r²SCAN+rVV10 run on Ge4Se3S [P-1], Ir on Ge's site, an ordered alloy, on the 2i site with 1 S + 2 Se neighbours at a mean 2.53 Å finished: shortest Ir–S bond length, q = +1 = 2.44 Å, Ir displacement from the ideal lattice site, charge state +1 = 0.97 Å, shortest Ir–S bond length, q = 0 = 2.44 Å, Ir displacement from the ideal lattice site, charge state 0 = 0.95 Å, shortest Ir–Ge bond length, q = -1 = 2.44 Å, Ir displacement from the ideal lattice site, charge state -1 = 0.92 Å